DFT results

Task: estimate the HSE06 result for an aluminum monovacancy next to a germanium substitutional on aluminum (VAl–GeAl) in corundum (Al₂O₃) (charge +1, spin 3/2, about C3 symmetry, nucleus: Al with 6 O at 1.79 to 2.04 Å, 1.94 Å from the atom with the most spin, mean of 3 alike) (remark: a state with opposed spins is lower; the ground state is unsure).
Answer: ∫(ρ↑ − ρ↓) dV over the atom's Voronoi cell -0.006 electrons, s-orbital spin population in the atom's PAW sphere -0.002 electrons, spin-up minus spin-down p occupation in the atom's PAW sphere -0.003 electrons and d-orbital spin population in the atom's PAW sphere -0.001 electrons

Q: What does harmonic transition-state theory on optB88-vdW//rev-vdW-DF2 give for the dissociation of adsorbed CCCCC to adsorbed CCCC and C on the Ru/Si termination of CsCl-type RuSi(110) (remark: the same calculation in rev-vdW-DF2 missed its lab check on barriers)?
A: The log10 of the forward rate constant in s⁻¹ at 200 °C is -6.3, the log10 of the forward rate constant in s⁻¹ at 300 °C is -3.1 and the log10 of the forward rate constant in s⁻¹ at 400 °C is -0.8.

Q: What does r2SCAN+rVV10 give for Hf₀.₅Zr₀.₅O₂ with the monoclinic P21/c structure, Y acceptors on 12.5% of the cation sublattice, O-site vacancies (3.12%) providing charge compensation (lattice-matched to the polar phase's (001) plane under +2% biaxial strain, own minimum-energy orientation, cation disorder from a single Hf₁₄Zr₁₄Y₄O₆₂ SQS)?
A: The O effective coordination number is 3.4 and the average length of bonds to O is 2.140 angstrom.

Q: What does rev-vdW-DF2//r2SCAN+rVV10 give for the removal of one surface atom as SiF4(g) on restructured a-SiO₂ with F after substituting 2 F for each of 0.7 O atoms per nm² (1.45 nm^2 surface supercell) (remark: not checked against measurements; an upper bound; one patch of a glass that a learned potential made)?
A: The ΔE_removal at the most favorable site found, with any ligands drawn from the surface is 3.54 eV.